DFT results

* Na2SO4 (Cmcm): PBEsol hole mass (harmonic mean over directions) 3.398 m_e, highest zone-centre vibration of the computed cell 1150 cm⁻¹